Calculated properties

Compound & Space group & System & Functional & Remark & Result \\
\hline
Nb2Hf2C2PN & I4/mmm & - & TPSS & - & DOS within ~0.4 eV of EF 0.405 states/eV per atom \\
Ni2FeMn & Pmmm & - & SevenNet-0 (machine-learned potential) & not the ground state & GH 52.84 GPa; modulus of elasticity (Hill average) 137.5 GPa \\
Ti2ZrHfN4 & I-4m2 & neutral titanium vacancy (V_Ti) (site 2 of 2), 32-atom cell, μi = μi(pure element) & MACE-MPA-0 (machine-learned potential) & - & E_form 2.60 eV \\
InSc2N3 (10-10) surface & P-3m1 & slab thickness = 8.5 Å & r2SCAN & - & electron affinity χ 3.36 eV \\
PdCo2 & P63/mmc & (10-10) surface, 10.9 Å film & PBE & - & DOS within ~0.2 eV of EF 1.316 states/eV per atom; spin polarization near the Fermi level -78.31 %; largest local magnetic moment (spin contribution) 2.020 μB \\
Al2GaYO6 & R32 & - & PBEsol & - & V/N 9.7 Å3/atom \\
WTe2 & - & Bi substituting for W in a sheet, under -0.75% of biaxial strain in its plane, 8.33% Bi & PBE & - & calculated maximum gap around the Fermi energy 0.320 eV; calculated E_LUMO − E_HOMO 0.000 eV \\
2H-MoSe2 & - & antimony at the molybdenum position (Sb_Mo), sublattice concentration 1/8 & vdW-DF-C09 & doubtful & total spin moment per cell 0.353 μB; largest local magnetic moment (spin contribution) 0.090 μB \\